Simulation summary

* Ru(10-10) with its terrace covered by 1.1 F per nm², etch step *RuO + *F → RuOF(g) (the Ru is an adatom, and takes F from the terrace), periodic surface cell, 0.92 nm² in area: r2SCAN+rVV10 (remark: not checked against measurements; its electronic state is in doubt; r2SCAN+rVV10's magnetism here may be an artefact; the open-shell product is less sure) ΔE<sub>r</sub> for forming the separated products 5.96 eV
* the reaction SiClI* → SiI* + Cl* on Mo/Si-terminated tetragonal MoSi2(110): optB88-vdW//rev-vdW-DF2 (remark: not checked against measurements) ΔE<sub>rxn</sub> (species adsorbed separately) -0.15 eV
* reaction ZrBr4* + Si* → ZrBr3* + SiBr* on Si-terminated ZrSi2(021) (axes c < a < b): RPBE//rev-vdW-DF2 (remark: this method puts whole depositions too far uphill) ΔE<sub>rxn</sub> (species adsorbed separately) -0.54 eV
* iodine transfer from adsorbed HfI<sub>4</sub> to the Si-terminated HfSi(210) surface (b < c < a setting) to form adsorbed HfI<sub>3</sub>: rev-vdW-DF2 (remark: this method puts whole depositions too far uphill) ΔE<sub>rxn</sub> (species adsorbed separately) 0.05 eV
* H<sub>2</sub>O* dissociation to OH* + H* on the RuAl(110) surface exposing both Al and Ru: optB88-vdW//rev-vdW-DF2 (remark: not checked against measurements) ΔE<sub>rxn</sub> (species adsorbed separately) -0.93 eV
* the reaction Si3H8* + Br* → SiH3SiH2SiH2* + HBr* on Si-terminated Mo3Si(110) precovered with 7.4 Br per nm², 1.35 nm² cell: r2SCAN+rVV10//rev-vdW-DF2 (remark: not checked against measurements; it may split as it lands) ΔE<sub>rxn</sub> (species adsorbed separately) 0.41 eV
* FSG dielectric (SiOF) with [F] = 7 at.% (Si<sub>36</sub>F<sub>8</sub>O<sub>68</sub>), reaction Si-F + H2S → Si-SH + HF of one molecule with one Si-F bond, at one 1.58 Å bond picked for a low transition state and for a low product, with the attacked Si bonded to 1 F and 3 O, and the leaving F to 1 Si: r2SCAN+rVV10 (remark: this method missed its lab check on reaction energies; the glass is a bond-switching model) reaction energy ΔE (from the isolated molecule and bare glass, byproduct released as gas, negative if favorable) 0.79 eV
* Al(C<sub>2</sub>H<sub>5</sub>)<sub>3</sub>Cl(ads) → Al(C<sub>2</sub>H<sub>5</sub>)<sub>2</sub>Cl(ads) + C<sub>2</sub>H<sub>5</sub>(ads) on Al/Cu-terminated θ CuAl<sub>2</sub>(101): r2SCAN+rVV10//rev-vdW-DF2 (remark: this method puts whole depositions too far uphill) ΔE<sub>rxn</sub> (species adsorbed separately) -1.04 eV
* Si0.5Ge0.5(100)-(2×1), with one Cl on each dimer atom, etch step (*Si)2(*SiCl)GeCl + H(g) → (*Si)(*SiCl)GeHCl + *Si• (H• breaking the Ge-Si back bond, from the Ge side), at a site with one Ge that starts bonded to Cl at 2.16, Si at 2.40, Si at 2.41 and Si at 2.46 Å, whose 2.41 Å bond breaks, 1.22 nm² cell: rev-vdW-DF2//r2SCAN+rVV10 (remark: not checked against measurements; one random arrangement of the alloy; the product isn't quite the equation's) ΔE<sub>r</sub> for the best of the sites examined (separated reactants to product) -1.01 eV
* Zr(C<sub>2</sub>H<sub>5</sub>)Br<sub>3</sub>* → ZrBr<sub>3</sub>* + C<sub>2</sub>H<sub>5</sub>* step on Al-terminated D0₂₃ ZrAl<sub>3</sub>(110): RPBE//rev-vdW-DF2 (remark: this method puts whole depositions too far uphill) ΔE<sub>rxn</sub> (species adsorbed separately) 0.09 eV
* dimerized Ge(100)-(2×1) with one terminal Ge-F bond per dimer atom, etch step (*Ge)GeF3 + HCl(g) → *GeH + GeClF3(g) (HCl breaking the last Ge-Ge back bond; once the site has reacted with 2 F2), simulation box with 1.28 nm² in-plane area: r2SCAN+rVV10 (remark: not checked against measurements; may include the relief of strain in an etched pit; other bonds change too) net energy change from isolated reactants to isolated products 1.38 eV, final-state energy relative to the separated reactants (products still adsorbed) 0.70 eV
* reaction Ti(cyclo[CCHCHCHCH])(Cp)* → Ti(Cp)* + cyclo[CCHCHCHCH]* on N/Ti-terminated TiN(100): optB88-vdW//rev-vdW-DF2 (remark: this method puts whole depositions too far uphill) ΔE<sub>rxn</sub> (species adsorbed separately) 1.61 eV
* H<sub>2</sub>O(ads) → OH(ads) + H(ads) on Mo(110) at a PhEt precoverage of 1.7 nm⁻², 1.75 nm² cell, PhEt: ethylbenzene: RPBE//rev-vdW-DF2 (remark: not checked against measurements; the search may have missed a lower arrangement of the layer) ΔE<sub>rxn</sub> (species adsorbed separately) -1.02 eV
* reaction HfCp(NH)Cl2* → HfCpCl2* + NH* on Hf/N-terminated HfN(100): RPBE//rev-vdW-DF2 (remark: this method puts whole depositions too far uphill) ΔE<sub>rxn</sub> (species adsorbed separately) 1.07 eV
* surface reaction SiH<sub>2</sub>Cl<sub>2</sub>* ⟶ SiHCl<sub>2</sub>* + H* over Si-terminated MnP-type RhSi (011) (b < a < c) bearing 12.6 Si per nm² of precoverage, slab area 1.58 × 10⁻¹⁴ cm² per cell: r2SCAN+rVV10//rev-vdW-DF2 (remark: not checked against measurements; the search may have missed a lower arrangement of the layer) ΔE<sub>rxn</sub> (species adsorbed separately) -0.95 eV
* reaction Ta((CH3)3CN)(N(CH3)2)N* → Ta((CH3)3CN)N* + N(CH3)2* on N-terminated ε-TaN(10-11): optB88-vdW//rev-vdW-DF2 (remark: this method puts whole depositions too far uphill) ΔE<sub>rxn</sub> (species adsorbed separately) 0.08 eV